Simulation summary

Formula & Theory & Remark & Energy relative to the P6422 structure [meV/atom] \\
\hline
C40 VSi2 & rSCAN & doubtful: it includes the strain energy of another functional's geometry & -0.01 \\